Formula, Symmetry, Case, experiment, Method, Remark, Result
BaScCuSe3, Cmcm, -, -, GGA-PBEsol, -, lowest optical phonon at the zone centre (negative if imaginary) 55.15 cm⁻¹
YZrN2, P4/mmm, -, -, r²SCAN+D3(BJ), -, "density of states within about 0.2 eV of the Fermi level 0.213 states/eV per atom; mean Fermi velocity 9.055 10⁵ m/s; Drude plasma energy (mean over directions) 6.266 eV; Drude plasma energy (in the basal plane) 6.290 eV; Drude plasma energy (along c) 6.216 eV; resistivity times mean free path, ρλ (mean over directions) 12.22 10⁻¹⁶ Ω m²"
caesium auride oxide, Pm-3m, -, -, TPSS, doubtful: the gap is so narrow that the bands may be crossed or inverted, calculated band gap 0.04 eV
LaIn2Al, P4/mmm, -, -, GGA-PBEsol, -, "resistivity times mean free path, ρλ (in the basal plane) 10.88 10⁻¹⁶ Ω m²; resistivity times mean free path, ρλ (along c) 13.57 10⁻¹⁶ Ω m²; Poisson's ratio (Hill average) 0.246; longitudinal speed of sound in a polycrystal 4.080 km/s; transverse speed of sound in a polycrystal 2.368 km/s; elastic Debye temperature 269.1 K"
bismuth chromite, R3c, -, "BiCrO3 (C2/c): saturation moment per atom = 0.01 μB (in a saturating field, approximate weak net moment of antiferromagnet, below 120 K)", vdW-DF-cx, -, net magnetic moment 0.00 μB per atom
Co4Ir2Ni3, C2/m, -, -, r²SCAN, -, volume 11.7 Å³ per atom
Al3Zn2Sn, P4/mmm, -, -, PET-MAD-S 1.6 (machine-learned potential), -, bulk modulus 68 GPa
ordered Mg0.4Zn0.6S, R3m, +2.25% [1-100]/[11-20] shear strain, -, GGA-PBEsol, without LO-TO splitting, highest zone-center phonon frequency 393 cm⁻¹
TaPtSe3Te, Cm, -, -, vdW-DF-cx, -, calculated band gap 0.00 eV
Sn3S3Se2Te, P3m1, -, -, rVV10, -, bulk modulus 34 GPa
NaCuC2, P4/mmm, -, -, DFT-LDA, -, volume 16.2 Å³ per atom
Nb2Fe, P-3m1, in the Nb2Ru lattice, -, MACE-MPA-0 (machine-learned potential), -, lowest optical phonon at the zone centre (negative if imaginary) 139.7 cm⁻¹